Computed values

Q: What does LAK on r2SCAN geometries give for an O atom (bonded to 2 In and 1 Ga; to 3 In and 1 Ga without the defect; 3.12 Å from the defect) at an O vacancy (charge 0; the missing O was bonded to 3 In and 1 Ga; nearest metals In at 1.4 Å, Ga at 2.1 Å, In at 2.3 Å, In at 2.6 Å and Zn at 3.3 Å) in amorphous phase of In-Ga-Zn-O with 3:2:1 cation stoichiometry (remark: such values missed their lab check; a learned potential made the glass; it may ionize in a larger cell)?
A: The quadrupole coupling C_Q of ¹⁷O is 2.97 MHz.

Task: estimate the HSE06-D3(BJ)//r2SCAN+rVV10 result for an inhibitor layer of dichlorodimethylsilane (bound by SiMe2Cl2 + H* → SiC2H6Cl* + HCl) on amorphous SiO2 with 4.1 OH per nm² (1.45 nm² cell) (remark: r2SCAN+rVV10 missed its lab check on layers' densities and losses; one patch of a glass that a learned potential made; the slab has a lower form; this layer may not form).
Answer: reaction energy per added molecule (from 0 to 0.7 per nm²) -0.67 eV, reaction energy per added molecule (from 0.7 to 1.4 per nm²) -0.39 eV, reaction energy per added molecule (from 1.4 to 2.1 per nm²) -0.37 eV, reaction energy per added molecule (from 2.1 to 2.8 per nm²) -0.21 eV and reaction energy per added molecule (from 2.8 to 3.4 per nm²) 0.20 eV

Q: What does r2SCAN give for Si on Ga's site in InGaZnO4 (P2/m) (Ga and Zn ordered in rows, charge +1, Cs symmetry, local vibrational mode: the 2nd highest of 4) (remark: its lab check passed, but had no case like this)?
A: The isotope shift of the harmonic wavenumber (³⁰Si in place of ²⁸Si at the defect's Si) is -12.5 cm-1.

Q: What does r2SCAN molecular dynamics give for a struck Al lattice atom in Al₂O₃ (corundum structure, PKA coordinated by 6 O, 190-atom supercell, T = 0 K, recoil away from a neighbor about 3° off that bond axis, 14° from the direction to a bonded neighbor, 61° from the c axis, impact parameter 0.5 Å with the O atom 1.9 Å ahead, single trajectory at a PKA energy of 29.7 eV)?
A: The kinetic energy of the struck atom (at 37.24 fs) is 0.14 eV, the kinetic energy of the struck atom (at 55.49 fs) is 0.24 eV, the kinetic energy of the struck atom (at 81.74 fs) is 0.34 eV, the kinetic energy of the struck atom (at 120.12 fs) is 2.38 eV, the kinetic energy of the struck atom (at 181.27 fs) is 0.28 eV and the kinetic energy of the struck atom (at 270.56 fs) is 0.03 eV.